Computed values

According to PBEsol, an isolated Cu adatom on Cu(100) with in-surface Ru at a concentration of 1/4 ML (remark: the added element's arrangement is assumed) has a nearest Cu neighbor distance in the transition-state geometry of the most favorable hop of 2.24 Å, a height h at the TS of the most favorable hop, above the top atom of the clean surface of 1.69 Å, a Bader charge at the transition state of the lowest-barrier hop of 0.06 e and an absolute value of the Hirshfeld-projected spin moment on the adatom, easiest-hop TS of 0.00 μ_B.